1. Sr2Ga3 [Immm]: r2SCAN calculated energy gap 0.00 eV